AgHgF4 in P4/mbm
functional: r²SCAN
density: 7.61 g/cm³
energy above competing phases: 15 meV/atom
cohesive energy: 2.60 eV/atom

orthorhombic strontium fluoride
functional: r²SCAN+rVV10
density: 4.82 g/cm³
energy above competing phases: 15 meV/atom
cohesive energy: 5.51 eV/atom
experimental value: SrF2 (Fm-3m): density = 4.24 g/cm³ (theoretical full density), cohesive energy = 367.1 kcal/mol, or 5.306 eV per atom

NbNiP in P-62m
functional: r²SCAN
density: 7.81 g/cm³
energy above competing phases: 65 meV/atom
cohesive energy: 5.67 eV/atom
states at Fermi level: 0.49 per eV per atom

EuCrReB6 in Imm2
functional: PBE
density: 8.57 g/cm³
energy above competing phases: 33 meV/atom
cohesive energy: 6.16 eV/atom
states at Fermi level: 0.43 per eV per atom

LiReO3 in R3c
functional: r²SCAN+rVV10
density: 8.10 g/cm³
energy above competing phases: 49 meV/atom
cohesive energy: 5.53 eV/atom
states at Fermi level: 0.32 per eV per atom

CdPoO3 in Cc
functional: r²SCAN+rVV10
density: 8.30 g/cm³
cohesive energy: 3.67 eV/atom

SrU2O6 in P3112, treated as non-magnetic
functional: r²SCAN
density: 9.21 g/cm³
cohesive energy: 6.73 eV/atom
states at Fermi level: 1.352 per eV per atom

ThPdAs in P63/mmc
functional: r²SCAN
density: 10.58 g/cm³
cohesive energy: 5.50 eV/atom
states at Fermi level: 0.753 per eV per atom

Zr4Os5Si3 in Amm2
functional: PBE
density: 11.90 g/cm³
energy above competing phases: 203 meV/atom
cohesive energy: 7.24 eV/atom
states at Fermi level: 1.12 per eV per atom

MoF3 (molybdenum trifluoride) in Cmmm
functional: r²SCAN+U
density: 3.48 g/cm³
energy above competing phases: 60 meV/atom
experimental value: MoF3 (R-3c): density = 4.64 g/cm³

La3US4 in Cmmm
functional: PBE
density: 6.69 g/cm³
energy above competing phases: 47 meV/atom
cohesive energy: 5.83 eV/atom
states at Fermi level: 1.16 per eV per atom

Bi2MnGaO6 in Cm
functional: r²SCAN+rVV10
density: 8.28 g/cm³
cohesive energy: 4.57 eV/atom

PbBiTh4N4 in P-3m1
functional: r²SCAN+rVV10
density: 10.22 g/cm³
energy above competing phases: 78 meV/atom
cohesive energy: 6.61 eV/atom
states at Fermi level: 0.25 per eV per atom

TbAuAs2 in Cmce
functional: r²SCAN
density: 10.23 g/cm³
energy above competing phases: 86 meV/atom
states at Fermi level: 0.15 per eV per atom

Hg2ReO4(OH) in P-1
functional: r²SCAN
density: 7.14 g/cm³
energy above competing phases: 2 meV/atom
cohesive energy: 3.97 eV/atom

Sr2Bi3Fe3O12 in P1
functional: r²SCAN
density: 7.53 g/cm³
energy above competing phases: 59 meV/atom
cohesive energy: 4.70 eV/atom

Ta4SiO12 in I-4
functional: r²SCAN
density: 7.24 g/cm³
energy above competing phases: -1 meV/atom
cohesive energy: 7.23 eV/atom

K2TeO3 (potassium tellurite) in P-3
functional: r²SCAN
density: 3.49 g/cm³
energy above competing phases: -104 meV/atom
cohesive energy: 3.72 eV/atom

ErAuSn in P63mc
functional: PBE
density: 11.36 g/cm³
energy above competing phases: 51 meV/atom
states at Fermi level: 0.14 per eV per atom

BaIn2 in Imma
functional: PBEsol
density: 6.52 g/cm³
states at Fermi level: 0.21 per eV per atom

Na2Fe2Cl9 in P-1
functional: r²SCAN+rVV10
density: 2.29 g/cm³
energy above competing phases: 106 meV/atom
cohesive energy: 3.13 eV/atom

KCu2TaSe4 in Ama2
functional: r²SCAN
density: 5.24 g/cm³
energy above competing phases: -1 meV/atom
cohesive energy: 4.20 eV/atom

KTiSe2 in R-3m
functional: PBEsol
density: 4.43 g/cm³
states at Fermi level: 0.47 per eV per atom

Lu3YO6 in C2/m
functional: r²SCAN+rVV10
density: 9.08 g/cm³
energy above competing phases: 41 meV/atom
cohesive energy: 7.40 eV/atom

Bi25O24Cl27 in P1
functional: r²SCAN+rVV10
density: 6.83 g/cm³
energy above competing phases: 22 meV/atom
cohesive energy: 3.67 eV/atom

BaLuCuTe3 in Cmcm
functional: r²SCAN+rVV10
density: 6.99 g/cm³
energy above competing phases: -30 meV/atom
cohesive energy: 4.50 eV/atom

Ba3Mo4O13 in I4/mmm
functional: r²SCAN
density: 6.21 g/cm³
energy above competing phases: 131 meV/atom
cohesive energy: 5.79 eV/atom
states at Fermi level: 0.18 per eV per atom

NH4WCl4 in C2
functional: r²SCAN+rVV10
density: 3.63 g/cm³
cohesive energy: 3.59 eV/atom

Ba(OH)Cl·2H2O in P4/nmm
functional: PBE
density: 2.85 g/cm³
energy above competing phases: -9 meV/atom
cohesive energy: 3.89 eV/atom

Li2AlBO4 in Pmn21
functional: r²SCAN
density: 2.83 g/cm³
cohesive energy: 5.75 eV/atom

Ta2O5 (tantalum pentoxide) in Pmmm
functional: r²SCAN
density: 8.04 g/cm³
energy above competing phases: 340 meV/atom
cohesive energy: 7.05 eV/atom
experimental value: Ta2O5 (phase not stated): density = 8.2 g/cm³ (given as specific gravity); Ta2O5 (rhombic): cohesive energy = 7.1745 eV per atom (0 K)

RbVWCl6 in Cm
functional: r²SCAN+U+rVV10
density: 3.40 g/cm³